Simulation summary

Calculations on an m-ZrO2 (011) slab in vacuum (P21/c, 8 cation layers) (HF adsorbed on both faces, 3 per 38 Å² on each) with one-shot HSE06 on r2SCAN+rVV10 orbitals and geometries (remark: not checked against measurements) yield a surface energy (mean of both faces, relative to the crystal and free HF at 0 K) of -0.87 J/m², an energy relative to the bulk monoclinic (P21/c) phase and free HF at 0 K of -257.4 meV per cation and an energy change from the bare film (per HF taken up, negative if favorable) of -1.859 eV.